Simulation summary

r2SCAN+rVV10 run on β-Si₃N₄(0001) with respective NH₂ and NH surface densities of 6.0 and 6.0 nm⁻², reaction N-H* + Sn(tBu)(NMe2)3 → N-Sn(tBu)(NMe2)2* + HNMe2 (first ligand exchange), lateral cell size 1.50 nm² (remark: not checked against measurements) finished: E_ads before reaction (negative = bound) = -1.03 eV, overall reaction energy ΔE (isolated reactants → isolated products) = -0.72 eV, ΔE_rxn from separated reactants to products still adsorbed on the surface = -0.09 eV
r2SCAN+rVV10 run on (101) face of α-cristobalite SiO₂ carrying 4.9 NH₂ per nm², etch step (*O)3Si(NH2) + HF(g) → (*O)2SiF(NH2) + *OH (HF breaking the Si-O back bond), 1.63 nm² slab model (remark: not checked against measurements; the surface is metastable, as it has a lower form) finished: E_ads of the reactant (negative if bound) = -0.71 eV, ΔE_rxn from isolated reactants to product = 0.11 eV, reaction energy from separated reactants to product at the most favorable site found = -0.58 eV
r2SCAN+rVV10 run on hydroxylated monoclinic HfO2(-111), with 2.3 terminal OH and 2.3 bridging OH per nm², reaction Fe(CO)5 → Fe(CO)4* + CO (neutral ligand's displacement), 1.31 nm² cell (remark: not checked against measurements) finished: reactant adsorption energy (negative if bound) = -0.93 eV, reaction energy ΔE, separated reactants → separated products = 0.49 eV, E(separated products, best site found) − E(separated reactants) = 0.22 eV, reaction energy to the adsorbed product state, referenced to the separated reactants, before desorption = -0.15 eV, energy required to desorb the gaseous product = 0.64 eV
HSE06-D3(BJ)//r2SCAN+rVV10 with a ωB97M-V cluster correction run on H-ended Ge(111), one H bonded to each top-layer Ge atom, reaction Ge-H* + TiCl4 → Ge-TiCl3* + HCl (ligand exchange on a hydrogen-ended surface), lateral cell area of 1.25 nm² (remark: not checked against measurements) finished: reactant adsorption energy (negative if bound) = -0.44 eV, reaction energy ΔE, separated reactants → separated products = 0.59 eV, reaction energy to the adsorbed product state, referenced to the separated reactants, before desorption = 0.38 eV, energy required to desorb the gaseous product = 0.20 eV
HSE06-D3(BJ)//r2SCAN+rVV10 with a ωB97M-V cluster correction run on Br-terminated Si(100)-(2×1) (one Br per dimer atom), etch step (*Si)2(*SiBr)SiBr + Cl2(g) → (*Si)2SiBrCl + *SiBrCl (Cl2 breaking the Si-Si dimer bond), 1.18 nm² slab model (remark: not checked against measurements) finished: E_ads of the reactant (negative if bound) = -0.17 eV, ΔE_rxn from isolated reactants to product = -1.05 eV
RPBE//r2SCAN+rVV10 run on α-phase Al₂O₃(0001) surface after hydroxylation, with an areal density of bridging OH of 15.3 nm⁻², reaction O-H* + SbCl3 → O-SbCl2* + HCl (first ligand exchange), lateral cell area of 1.37 nm² (remark: not checked against measurements) finished: reactant adsorption energy (negative if bound) = -0.06 eV, reaction energy ΔE, separated reactants → separated products = 0.61 eV, E(separated products, best site found) − E(separated reactants) = 0.43 eV, reaction energy to the adsorbed product state, referenced to the separated reactants, before desorption = 0.52 eV, energy required to desorb the gaseous product = 0.09 eV